Calculated properties

When neutral H at an interstitial site in orthorhombic MnRh6Pt (Pmmm, No. 47) (supercell of 32 atoms) is calculated with r2SCAN meta-GGA, the density of states within about 0.4 eV of the Fermi level is 1.234 states/eV per atom, the spin polarisation near the Fermi level is -0.11 %, the net spin moment of the cell is 0.840 μB and the largest spin moment on one atom is 3.845 μB. We ran r2SCAN-L on the neutral vanadium vacancy in trigonal Ta2Nb3VC3 (P3m1, No. 156) (supercell of 36 atoms) and found that its density of states within about 0.4 eV of the Fermi level is 0.474 states/eV per atom.